Calculated properties

When bulk LiTaO3 (R3c) is measured, the smallest direct gap is 4.9 eV (298 K). We ran HSE06@PBE on a (112̄0) slab of LiNbO3-type LiTaO₃ (10.4 Å thick layer) and found that its theoretical direct gap E_g,dir is 5.275 eV.

We ran PBEsol on Zr-site W in alpha-ZrSi (doped with 12.5% tungsten) and found that its average DOS within approximately ±0.4 eV of the Fermi level is 0.390 states/eV per atom.

When CdZnSe₂ (space group R3m) is calculated with LDA (remark: doubtful: it includes the strain energy of another functional's geometry), the enthalpy of formation is -0.6 eV atom⁻¹.

When a (001) slab of bcc Fe (space group Im3̄m) (5.7 Å thick layer) is calculated with PBE, the average distance from each atom to its closest neighbor is 2.436 Å, the slab thickness between the outermost nuclei is 4.277 Å and the minimum interatomic distance is 2.436 Å.

We ran rSCAN on a (110) slab of B1 LiCl (16.1 Å thick layer) and found that its IP is 7.1 eV.

We ran PBE+D3 on Na₂BaMgPNO₈ (space group P3) and found that its theoretical band-gap energy is 4.4 eV.

When the neutral S vacancy in a sheet of Sn₂SeS₃ (calculated in a cell of 36 atoms) is calculated with HSE06, the theoretical largest E_g near the Fermi energy is 1.081 eV and the theoretical energy separation between the highest filled and lowest empty states is 1.081 eV.

When a neutral Co vacancy (4-fold site) in MgCo4O8 (space group R3m) (26-atom cell) is calculated with PBEsol, the total magnetic moment per cell is 11 μ_B and the maximum local spin moment is 2.543 μ_B.